DFT results

r²SCAN+rVV10 predicts that NiAlSb [P3m1] has a net moment of 0.00 μB per atom. Experimentally, Cr3C2 (Pnma) has a band gap of 0 eV (metallic, no gap). r²SCAN gives chrome carbide [Pnma, #62] (spin polarization neglected) a computed band gap of 0.00 eV. r²SCAN gives Au$_2$Cu$_3$Ti [P4/mmm, #123] an energy of formation of -0.17 eV per atom. r²SCAN gives Co$_6$Cu$_{11}$Ni$_4$Pd$_3$ [P4mm, #99] (remark: the magnetic order is undecided) a largest atomic moment of 2.02 μB, a magnetisation of 0.57 T, a size of the spin polarisation at Fermi level of 45 % and a lead of parallel spins over the best other order of 0.0 meV per magnetic atom. r²SCAN predicts that Ga$_4$Si [P3m1, #156] has a density of 4.72 g/cm³, a cohesive energy of 3.04 eV/atom and a states at Fermi level of 0.293 per eV per atom. r²SCAN+rVV10 gives KAu3Te2 [P-3m1] a shear modulus of 9 GPa and a Young's modulus of 23 GPa. r²SCAN gives N$_5$ScSi$_3$ [P2$_1$/m, #11] an energy of formation of -1.41 eV per atom. r²SCAN+rVV10 gives S$_7$SbSc$_2$ [C2, #5] a net moment of 0.00 μB per atom.